Calculated properties

LAK on r2SCAN geometries gives an O atom (bonded to 1 In, 1 Ga and 2 Zn at 1.93 to 2.19 Å) in amorphous InGaZnO4 cooled from the melt at 270 K/ps (pristine structure from quench run 1) (remark: such values missed their lab check; a learned potential made the glass) a quadrupole coupling C_Q of ¹⁷O of 1.13 MHz.